{"compound": "bare Ru(0001) surface", "system": "adsorbed product of the step MoOCl4 → MoOCl3* + Cl*, coverage 0.99 × 10¹⁴ cm⁻²", "method": "r2SCAN on r2SCAN+rVV10 geometries", "remark": "the product may have lower forms", "WF after adsorption [eV]": 4.78}